Simulation summary

crystal	symmetry	functional	remark	ΔE relative to the Pmmn configuration [meV atom⁻¹]
Sc2GeSe	Pmmm	SevenNet-l3i5 (machine-learned potential)	-	3.103
InAu2Bi	P-1	DFT (LDA)	doubtful: it includes the strain energy of another functional's geometry	-1.024
NbMoS<sub>4</sub>	Amm2	mBEEF	doubtful: it includes the strain energy of another functional's geometry	6.561
BiSnAu<sub>2</sub>	Amm2	optPBE-vdW	doubtful: it includes the strain energy of another functional's geometry	13.21
TeSeO4	P-1	HSE06+D3(BJ)	doubtful: it includes the strain energy of another functional's geometry	-34.18
Pt<sub>2</sub>GeSn	Pmma	r2SCAN+SOC	doubtful: it includes the strain energy of another functional's geometry	50.57
Mg2SSe	P4/mmm	rSCAN	doubtful: it includes the strain energy of another functional's geometry	10.68
MoNbSe<sub>4</sub>	Amm2	DFT-r2SCAN	doubtful: it includes the strain energy of another functional's geometry	2.136
KRbC<sub>2</sub>	Cc	DFT-r2SCAN	-	25.88
RuMnNb<sub>4</sub>	Pmma	AM05	doubtful: it includes the strain energy of another functional's geometry	4.154
ReTaTe<sub>4</sub>	Amm2	optB88-vdW	doubtful: it includes the strain energy of another functional's geometry	115.7